Calculated properties

a mean-field microkinetic model on optB88-vdW//rev-vdW-DF2 (worse than guessing on published processes) gives thermal Rh ALD on Rh(111) using a CpRh(CO)2/CH3CH2I/H2 pulse sequence (doses: 10 Pa for 2 s then 100 Pa for 10 s then 100 Pa for 10 s, with 5 s purges) (remark: this model missed its lab check; the model has no sink for the precursor's carbon, so any that stays limits growth; self-limited growth, with solid C favoured) a net areal density of Rh atoms added per cycle at 100 °C of 0.18 atoms/nm².